Calculated properties

Calculations on CaGa2P2 (No. 194) with DFT-LDA yield a mean atomic volume of 20 Å³/atom. With DFT (PBE), we obtain for Al5N6Sc (No. 155) (remark: doubtful) a me* of 0.71 m_0. With PET-MAD-S 1.6 (machine-learned potential), we obtain for BeCGeTe (No. 24) a Hill shear modulus of 54.29 GPa, a polycrystalline Young's modulus (Hill) of 136.7 GPa, a Poisson's ratio νH in the Hill approximation of 0.259, a longitudinal wave speed cL in a polycrystal of 5.519 km s⁻¹, a vt (polycrystal) of 3.147 km s⁻¹ and an elastic-constant Debye temperature TD of 406.9 K. Calculations on CIn2N (No. 123) with DFT (PBE) (remark: without LO-TO splitting) yield a highest phonon wavenumber at q = 0 (without LO–TO splitting) of 451 1/cm. With DFT (PBE), we obtain for SbP5As6 (Cm) a ρ of 4.233 g cm⁻³, a nearest-neighbor distance averaged over all atoms of 2.437 Å, a lattice parameter along the a axis of 6.302 Å, a lattice constant b of 10.92 Å, a lattice constant c of 8.537 Å and an angle β between the conventional lattice vectors a and c of 104.2 °. With DFT-LDA, we obtain for Ir4C (Pm-3m) (remark: doubtful: it includes the strain energy of another functional's geometry) a formation enthalpy of 0.7 eV/atom. With PET-OMat-S (machine-learned potential), we obtain for Sn3Sb2 (Pn-3m) (+2% biaxial strain in the (001) plane, other dimensions held) an E_strain of 4.927 meV per atom and an average of the two in-plane principal stresses (tension taken as positive) of 1.005 GPa. With PET-OMat-S+D3(BJ) (machine-learned potential), we obtain for WMoSSe3 (P3m1) a mean atomic volume of 19 Å³/atom. Calculations on Ga3Al4P4As3 (R3m) with MACE-MPA-0 (machine-learned potential) yield a formation enthalpy of -0.5 eV/atom. Calculations on Fe5NiO8 (No. 166) (+1% isotropic strain within the (0001) plane) with DFT (PBE) (remark: not the ground state) yield a mean atomic volume of 11 Å³/atom. With PET-OMat-S (machine-learned potential), we obtain for C2CrMoW (No. 160) a Hill shear modulus of 78.26 GPa, a polycrystalline Young's modulus (Hill) of 214.4 GPa, an elastic stiffness coefficient c11 of 407.2 GPa, an elastic stiffness coefficient c12 of 189.4 GPa, an elastic stiffness coefficient c13 of 219.6 GPa and an elastic stiffness coefficient c33 of 402.8 GPa. Calculations on Al3N8Nb3 (No. 6) with DFT (PBEsol) yield an average distance from the Nb site to its first coordination shell of 1.974 Å. With optB86b-vdW, we obtain for C5GePb6 (No. 25) (remark: doubtful: it includes the strain energy of another functional's geometry) a formation enthalpy of 1.3 eV/atom. With PET-OMat-S (machine-learned potential), we obtain for ordered Na0.5Li0.5Pd3 (No. 12) (+1% isotropic strain within the (001) plane) a mean atomic volume of 16 Å³/atom. Calculations on Ba2IrO6Sr (No. 225) with LAK yield a highest spin moment of any atom of 1.790 μB. With DFT (PBEsol), we obtain for indium monosulfide (InS) (No. 186) (remark: doubtful) an electronic density of states at the Fermi level N(EF) of 0.350 states/eV per atom. With DFT (PBEsol), we obtain for CoFe2Ni (No. 47) (uniaxial strain ε = +0.5% along [010]) a lattice parameter along the a axis of 2.479 Å, a lattice constant b of 3.515 Å, a lattice constant c of 4.996 Å, a ρ of 8.747 g cm⁻³, a nearest-neighbor distance averaged over all atoms of 2.479 Å and a shortest center-to-vertex distance in the Co coordination polyhedron of 2.479 Å. With DFT (r2SCAN), we obtain for PbSeTe4Zn4 (No. 160) a hole effective mass mh* harmonically averaged over directions of 0.345 m_0. With HSE06@PBE, we obtain for MgZn2S2Se (P3m1) a calculated E_gap of 2.9 eV. With PET-OMAD-S (machine-learned potential), we obtain for CdGeO7SiSn (No. 1) (uniaxial strain ε = -1.2% along [010]) an E_strain of 0.654 meV per atom and a uniaxial stress (+ tensile, − compressive) of -1.397 GPa. Calculations on InS2Sb (No. 187) with DFT (PBEsol) (remark: without LO-TO splitting) yield a highest phonon wavenumber at q = 0 (without LO–TO splitting) of 278 1/cm. With DFT (r2SCAN), we obtain for ordered PbS0.5Se0.5 (No. 123) a formation enthalpy of -0.7 eV/atom. Calculations on C2NiY (No. 38) (-1% isotropic strain within the (001) plane) with PET-OMAD-S (machine-learned potential) yield a mean atomic volume of 12 Å³/atom. With SevenNet-0 (machine-learned potential), we obtain for Al2CuIrRu2 (No. 123) a mean atomic volume of 14 Å³/atom.